Within HSE06@PBE, a film with its surfaces parallel to the (10-10) planes of Al1 N1 (with a thickness of about 8 Å) is found to have an E_vac − E_VBM of 6.56 eV.
Within PBE, BaSrIn4As4 (space group P-3m1) is found to have an a-axis lattice constant of 4.346 Å and a c of 18.57 Å.
The neutral arsenic vacancy in As1 In3 P2 (space group No. 156) (24-atom supercell, elemental reference states) was studied in PW91 (remark: doubtful: it includes the strain energy of another functional's geometry), where its defect formation enthalpy ΔHf equals 2.07 eV.
Within PET-OMAD-S (machine-learned potential), In4GaAlAsP5 (space group Cm) is found to have a formation energy per atom of -0.27 eV atom⁻¹.